First-principles data

HSE06 with spin-orbit coupling run on WTeBr₄ (I4) finished: offset of the smallest direct gap above the band gap from the HSE06 hybrid functional with spin-orbit interaction = 0.11 eV, valence-band-edge valley splitting calculated with HSE06 = 29 meV
HSE06 with spin-orbit coupling run on GaPH3I3 (R3) finished: offset of the smallest direct gap above the band gap from the HSE06 hybrid functional with spin-orbit interaction = 0.00 eV, overall single-axis fraction of the VBM spin texture (HSE06) = 50 %, valence-band-edge valley splitting calculated with HSE06 = 0.000 meV
HSE06 with spin-orbit coupling run on InAlAs₂ (R3m) finished: offset of the smallest direct gap above the band gap from the HSE06 hybrid functional with spin-orbit interaction = 0.00 eV, valence-band-edge valley splitting calculated with HSE06 = 0.000 meV